La$_{2}$O$_{3}$ (lanthanum(III) oxide) [No. 62]
functional: HISS
calculated band gap: 4.50 eV
experimental value: La2O3 (P-3m1): band gap 6.0 eV (indirect, approximate)

Pt$_{2}$Co$_{3}$ [No. 166], on the lattice of Pt2Cu3
functional: HISS
calculated band gap: 0.00 eV